Computed values

Task: estimate the r²SCAN result for Y<sub>2</sub>HfO<sub>5</sub> (Pnma, #62) (at 600 K).
Answer: median free path of the heat carriers 20 nm, median heat-carrier speed 2.9 km/s and median lifetime of heat-carrying phonons 6.5 ps